Calculated properties

Compound	Symmetry	Case	Functional	Remark	DOS near EF (about ±0.4 eV) [states/eV per atom]
WIrRh2	Amm2	Mo substituting for W (site 2 of 2), 1 in 8	r2SCAN+SOC	-	0.665
tetragonal AgCu15Al4	No. 123	-	SCAN+rVV10	-	0.299
tetragonal Co2Ni3Al5	No. 123	V_Al[0] center (site 3 of 3), supercell size: 40 atoms	r²SCAN	-	0.469
tetragonal La2Rh4AuAs3	No. 115	V_As[0] center (4-fold site), supercell size: 30 atoms	r2SCAN+SOC	-	0.617
cubic Sr4CaB3N6	No. 229	C_N center, 1 out of 12	r²SCAN	-	0.319
trigonal Ge9Si2C	No. 156	Bi_Si center (site 2 of 2), 1 out of 6	PBEsol+D3(BJ)	-	0.148
tetragonal SrZr2Pt2	No. 139	Zr_i[0] center, supercell size: 25 atoms	r²SCAN	doubtful: the average over energy may be far from the value at the Fermi level itself, and can even change the other way	0.602
monoclinic MgIn2	No. 15	Cu_Mg center, 1 out of 8	r²SCAN	doubtful: this method may have relaxed the cell to another structure than the given one	0.376
tetragonal Ir2RhNiAl4	No. 99	Ir_Ni[0] center, supercell size: 32 atoms	HSE	-	0.208
Ru5Rh2Al7	P2/m	Ag substituting for Ru (site 2 of 3), 1 in 10	AM05	-	0.529
trigonal PtTe2	No. 164	Ag_Pt center, 1 out of 9	GGA-PBEsol	-	0.420
tetragonal CoPtNi3Al5	No. 99	Hg_Al center (site 5 of 5), 1 out of 20	LDA	-	0.473